DFT results

Formula	Space group	Theory	ΔH_f [eV/atom]	experiment
hexagonal NaZnGe	P-6m2	r2SCAN	-0.15	-
monoclinic Bi7TaSb24Se48	Cm	r2SCAN+rVV10	-0.29	-
monoclinic Sc6AsSe3	P21/m	r2SCAN	-1.35	-
monoclinic In2SiS4	C2/m	r2SCAN	-0.46	-
tetragonal Ba2InO3F	P4/nmm	r2SCAN	-2.81	-
tetragonal RhIn3	P42/mnm	r2SCAN	-0.39	-
β-Fe2O3	-	r2SCAN+U	-1.66	Fe2O3 (hematite, R-3c): formation enthalpy -822 kJ/mol
orthorhombic Zr3NbN2	Cmcm	r2SCAN	-1.27	-
orthorhombic La3Pd2Al9	Immm	r2SCAN	-0.63	-
Pd6Se	Pnma	r2SCAN+rVV10	-0.04	-
orthorhombic MgAuZn	Pnma	r2SCAN+rVV10	-0.39	-
hexagonal V3SiC2	P63/mmc	r2SCAN	-0.57	-
1T-NbS2	P-3m1	r2SCAN+rVV10	-1.18	NbS2 (phase not stated): formation enthalpy -356 kJ/mol (298.15 K)
tetragonal FeGaAl	P4/nmm	r2SCAN	-0.10	-
hexagonal CaNi2Ge	P63/mmc	r2SCAN	-0.45	-
monoclinic Rb2KYF6	P21/c	r2SCAN	-3.58	-
La2MgGeO6	R-3	r2SCAN+rVV10	-3.19	-
monoclinic GaMoO2	P2/c	r2SCAN	-1.44	-
trigonal BiMn2O6	P-31m	r2SCAN	-1.74	-
tetragonal Pt2CuSn	P4/mmm	r2SCAN	-0.34	-
tetragonal NdZrSb	I4/mmm	r2SCAN	-0.95	-
Pd13Se2	P-1	r2SCAN	-0.08	-
NaSb(PO4)2	C2/m	r2SCAN+rVV10	-2.17	-
triclinic CrCd16Sn15As24P8	P1	r2SCAN+rVV10	-0.16	-